Task: estimate the r²SCAN result for Y₃AgSiS₇ [P6₃].
Answer: in-plane (ab) electron effective mass 1.4 m0 and effective mass of electrons along the crystallographic c axis 0.70 m0

Q: What does r2SCAN+rVV10 give for SnP₂Se₃S₃ [R3]?
A: The in-plane (ab) electron effective mass is 0.27 m0 and the effective mass of electrons along the crystallographic c axis is 0.92 m0.

Task: estimate the r2SCAN+rVV10 result for Fr₂PtH₂ [I4/mmm].
Answer: in-plane (ab) electron effective mass 0.30 m0 and effective mass of electrons along the crystallographic c axis 0.55 m0

Q: What does r²SCAN give for ordered Na₀.₅Li₀.₅F [R-3m]?
A: The in-plane (ab) electron effective mass is 0.68 m0 and the effective mass of electrons along the crystallographic c axis is 0.73 m0.

Task: estimate the r²SCAN result for Bi2CmO4Br [P4/mmm].
Answer: in-plane (ab) electron effective mass 0.22 m0 and effective mass of electrons along the crystallographic c axis 0.54 m0

Q: What does r2SCAN+rVV10 give for KPbSb [P63mc]?
A: The in-plane (ab) electron effective mass is 0.21 m0 and the effective mass of electrons along the crystallographic c axis is 0.44 m0.

Q: What does r2SCAN+U give for La₅Mo₂O₁₂ [P1]?
A: The conduction-band effective mass at 4° to the b direction is 4.4 m0 and the me* at 22° from the ab-plane normal is 47 m0.

Q: What does r²SCAN give for Cs2Na2ThO4 [C2/m]?
A: The me* at 16° from the ab-plane normal is 0.45 m0, the electron effective mass along b is 0.54 m0 and the effective electron mass at 16° to the a direction is 0.63 m0.